{"formula": "BaCa", "sg": "Fd-3m", "case": "on the lattice of BaSr", "xc": "WC", "remark": "doubtful", "average electron speed at the Fermi level [10⁵ m/s]": 2.066}
{"formula": "LaY2Sn", "sg": "P4/mmm", "xc": "r2SCAN+D3(BJ)-ATM", "remark": "doubtful", "average electron speed at the Fermi level [10⁵ m/s]": 3.010}
{"formula": "Au2MgZn", "sg": "P4/mmm", "xc": "DFT-HSE06", "remark": "doubtful", "average electron speed at the Fermi level [10⁵ m/s]": 14.43}
{"formula": "ZrGa2", "sg": "P6/mmm", "case": "+3% shear strain between [0001] and [11-20]", "xc": "DFT-PBEsol", "remark": "doubtful", "average electron speed at the Fermi level [10⁵ m/s]": 4.768}
{"formula": "Zn", "sg": "Fm-3m", "xc": "DFT (LDA)", "remark": "doubtful", "average electron speed at the Fermi level [10⁵ m/s]": 13.61, "energy relative to hcp [meV/atom]": 38.98}
{"formula": "MoGe", "sg": "Pm-3m", "case": "on the lattice of MoSi", "xc": "MS2", "remark": "doubtful", "average electron speed at the Fermi level [10⁵ m/s]": 4.351}
{"formula": "ScAgZnAl", "sg": "F-43m", "xc": "DFT-r2SCAN", "average electron speed at the Fermi level [10⁵ m/s]": 8.504}
{"formula": "NiAs-type titanium monoselenide", "case": "+1% biaxial strain in the (11-20) plane", "xc": "rVV10", "remark": "doubtful", "average electron speed at the Fermi level [10⁵ m/s]": 2.240}